With r2SCAN, we obtain for ZrFe3 (R-3m) a maximum ρλ over the transport axes of 24.1 ×10⁻¹⁶ Ω m² and a current spin polarization of 12 %.
Calculations on TaCo2B2 (Cmc21) with r2SCAN yield a maximum ρλ over the transport axes of 16.1 ×10⁻¹⁶ Ω m².
With r2SCAN, we obtain for V2WCr2 (Cmcm) a maximum ρλ over the transport axes of 11.8 ×10⁻¹⁶ Ω m² and a current spin polarization of -20 %.
Calculations on Y2ScGa9 (P4/mmm) with r2SCAN yield a maximum ρλ over the transport axes of 11.1 ×10⁻¹⁶ Ω m².